Simulation summary

Q: What does r2SCAN+rVV10 give for Nb at the coincidence interface between Mo(110) and bilayer graphene (solute at the most open Mo position (substitutional), 1.12 nm² per solute, 16:22 matched surface cells, 6.2° in-plane twist, -0.1% and -2.6% strain on graphene) (remark: not checked against measurements; an idealized interface, with no sites tried inside the graphene)?
A: The E$_{seg}$ relative to a substitutional site in bulk Mo (negative if bound) is -0.57 eV.

Q: What does PBEsol ΔSCF on r2SCAN+rVV10 geometries give for a Br atom (in Br2HOSn; bonded to Sn; one of 2 alike) of the adsorbed product of the step O-SnBr3* + H2O → O-SnBr2(OH)* + HBr (earlier: SnBr4 binds at O-H and loses Br as HBr) on OH-terminated amorphous InGaZnO$_4$ (6.9 OH nm⁻²) (adsorbate coverage of 0.86 per nm²) (remark: not checked against measurements; one small patch, and a learned potential made the glass; the surface is metastable, as it has a lower form; the product may have lower forms)?
A: The Br 3d5/2 XPS chemical shift referenced to the Br atom bonded to Sn in the free SnBr$_4$ molecule is -2.47 eV.